Calculations on θ-CuAl2 symmetric tilt grain boundary (112)[1-10] with substitutional Ag on Cu sites (1.21 solute atoms per nm²) with r2SCAN (remark: not checked against measurements; may include another fault beside the boundary; a lower structure may exist) yield a segregation energy at the most favourable site relative to the corresponding bulk CuAl2 site, negative if bound of -0.44 eV.